Calculated properties

Formula, System, Theory, Remark, Log10 of the uptake rate on H-terminated SiGe over that on SiO2 (400 °C), Log10 of the uptake rate on H-terminated SiGe over that on SiO2 (500 °C), Log10 of the uptake rate on H-terminated SiGe over that on SiO2 (600 °C)
"Si0.5Ge0.5(100)-(2×1), with one H on each dimer atom versus amorphous SiO2 with 4.1 OH per nm²", "initial uptake of Si2H6 with no inhibitor, precursor at 10 Pa", transition-state theory on optB88-vdW//r2SCAN+rVV10 (no better than guessing on published processes), "r2SCAN+rVV10 missed its lab check on sticking probabilities; first steps on ideal surfaces, not a film's selectivity; one patch of a glass that a learned potential made; the slab has a lower form; this approach missed its lab check on selectivity", -3.1, -2.7, -2.3